Simulation summary

[PBEsol] Nb₃AsTe₃ (No. 176): formation energy = -0.59 eV per atom